Calculated properties

[PBEsol ΔSCF on r2SCAN geometries] CuAu-I ordered In₀.₅Ga₀.₅As (P4̄m2), V_{As}–Be_{Ga}, In and Ga in alternate (001) planes (the real alloy is mostly random), charge 0, atom: Be with 3 As at 2.21 to 2.23 Å, part of the defect (remark: such values missed their lab check, which had only other elements; one k-point can split like atoms by about 0.3 eV): Be 1s core-level binding energy shift relative to substitutional Be on the Ga site in charge state -1 = 0.49 eV
[PBEsol ΔSCF on r2SCAN geometries] zinc-blende gallium monoarsenide (F4̄3m), V_{As}–Be_{Ga}, charge +2, atom: Be with 3 As at 2.21 Å, part of the defect (remark: such values missed their lab check, which had only other elements; one k-point can split like atoms by about 0.3 eV; less sure, as charge may have moved towards the hole): Be 1s core-level binding energy shift relative to substitutional Be on the Ga site in charge state -1 = 1.07 eV
[r2SCAN ΔSCF] wurtzite gallium mononitride (P6₃mc), V_{N}–Be_{Ga}, charge 0, atom: Be with 3 N at 1.70 Å, part of the defect (remark: such values missed their lab check, which had only other elements): Be 1s core-level binding energy shift relative to substitutional Be on the Ga site in charge state -1 = 0.70 eV
[HSE06 ΔSCF on r2SCAN geometries] wurtzite BeO (P63mc), Li on Be's site, charge -1, atom: Be with 4 O at 1.58 to 1.67 Å, 2.7 Å from the defect (remark: such values missed their lab check, which had only other elements): Be 1s core-electron binding energy shift (ΔCEBE) relative to the pristine lattice = -0.82 eV
[PBEsol ΔSCF on r2SCAN geometries] 4H-SiC (P63mc), Be on Si's site next to vanadium (V, which isn't a vacancy) on Si's site, 4H polytype, charge -1, on the Si site with 4 C at 1.88 to 1.89 Å and the Si site with 4 C at 1.89 to 1.90 Å, atom: Be with 4 C at 1.86 to 2.05 Å, part of the defect (remark: such values missed their lab check, which had only other elements): Be 1s core-level binding energy shift relative to substitutional Be on the Si site in charge state -2 = 0.76 eV
[HSE06 ΔSCF on r2SCAN geometries] zinc-blende InP (F-43m), Be on In's site next to a vacancy of P, charge 0, atom: Be with 3 P at 2.14 Å, part of the defect (remark: such values missed their lab check, which had only other elements; one k-point can split like atoms by about 0.3 eV): Be 1s core-level binding energy shift relative to substitutional Be on the In site in charge state -1 = 0.62 eV
[HSE06 ΔSCF on r2SCAN geometries] zinc-blende boron nitride, O_{N}–Be_{B}, charge 0, atom: Be with 3 N at 1.63 Å and 1 O at 1.70 Å, part of the defect (remark: such values missed their lab check, which had only other elements): Be 1s core-level binding energy shift relative to substitutional Be on the B site in charge state -1 = 1.60 eV